DFT results

hexagonal HgNbS2 [P-6m2, No. 187] by r2SCAN -> mean atomic volume 22 Å³/atom
rhombohedral Cd2ZnTeO6 [R3, No. 146] by G0W0 with spin-orbit coupling -> calculated electronic band gap 2.9 eV
tetragonal CsCu4Se3 [P4/mmm, No. 123] by r2SCAN+rVV10 -> magnetization M 0.0 μB per atom
orthorhombic BeB2C2 [Pmc21, No. 26] by r2SCAN -> magnetization M 0.0 μB per atom